DFT results

PBE+D4 gives trigonal ordered Al0.5Ga0.5Te0.5Se0.5 (space group P3m1, No. 156) a volume of 27.3 Å³/atom.

PBEsol predicts that orthorhombic NiCoSi2 (space group Pmn2_1, No. 31) has a volume of 11.6 Å³/atom.

SevenNet-0 (machine-learned potential) predicts that Ta2Mo (space group Fmmm) has a volume of 17.4 Å³/atom.

PET-OMAD-S (machine-learned potential) predicts that cubic BiAgKCsBr6 (space group F-43m, No. 216) has a volume of 34.7 Å³/atom.

PET-OMAD-S (machine-learned potential) gives rhombohedral ordered Si0.5Ge2.5N4 (space group R-3m, No. 166) a volume of 9.6 Å³/atom.

PET-OMAD-S (machine-learned potential) predicts that monoclinic SnPbTl2Te4 (space group C2/m, No. 12) has a volume of 31.9 Å³/atom.

PW91 gives Cs2Sn2Cl3Br3 (space group Amm2) a volume of 36.3 Å³/atom.

PBEsol predicts that orthorhombic SnIn2Ag7Au2 (space group Amm2, No. 38) has a volume of 18.4 Å³/atom.